DFT results

At the PBEsol+U+V level, NbReO6 in P-1 (element: Re) shows an average linear-response Hubbard U of 4.18 eV, a mean linear-response V (metal–ligand) of 0.93 eV and a d-orbital contribution to the valence band maximum from PBEsol+U+V of 1 %. According to PBEsol+U+V, MnNiO2 in R-3m (element: Mn) has an average linear-response Hubbard U of 6.07 eV, a mean linear-response V (metal–ligand) of 0.59 eV and a d-orbital contribution to the valence band maximum from PBEsol+U+V of 28 %. According to PBEsol+U+V, Ca5V3O13 in P63/m (element: V) has an average linear-response Hubbard U of 6.25 eV, a mean linear-response V (metal–ligand) of 1.83 eV and a d-orbital contribution to the valence band maximum from PBEsol+U+V of 0.00 %. According to PBEsol+U+V, Mn2TiO5 in Cmcm (element: Mn) has an average linear-response Hubbard U of 7.12 eV, a mean linear-response V (metal–ligand) of 1.19 eV and a d-orbital contribution to the valence band maximum from PBEsol+U+V of 20 %.